Compound  Symmetry  System  Functional  Calculated band gap [eV]  observed
monoclinic TiZrS4Br4  #5  -  TASK  1.59  -
cubic Mo2Ti  #227  -  HISS  0.00  -
tetragonal ordered Sr0.8Ca0.2Te  #139  -  r2SCAN+SOC  1.85  -
monoclinic scandium(III) selenide (Sc2Se3)  #12  -  r²SCAN  1.09  Sc2Se3 (Fddd): band gap 2.13 eV
Hf2TiSiO8  I-4m2  at 6 GPa  HSE  5.63  -
trigonal La2Cs2SSe3  #156  -  HSE  3.02  -
Ag2HfI6  R-3  on the lattice of Na2HfI6  r2SCAN+D3(BJ)  1.75  -
RuPtCuAl  Pmmm  -  GGA-PBEsol  0.00  -
tetragonal Mg2SiGeAs4  #82  -  B1WC  1.93  -
BaSr2Lu4O9  R3  -  GGA-PBEsol  3.37  -
monoclinic Al3InP3As  #6  fixed GaAl3P3As cell  GW (G0W0 from HSE06)  2.37  -
orthorhombic GaPt2CaSr  #44  biaxially strained by -1% in the (010) plane  optB88-vdW  0.00  -
lithium niobate-type magnesium titanate  -  -  SCAN0  6.19  MgTiO3 (geikielite, R-3): band gap 3.7 eV
orthorhombic Hf2CaSrO6  #44  -  DFT-LDA  3.99  -
trigonal HfCrAs2  #164  biaxially strained by +2% in the (0001) plane  DFT-LDA  0.00  -
Sc8Li3Mg  Cm  -  DFT-LDA  0.00  -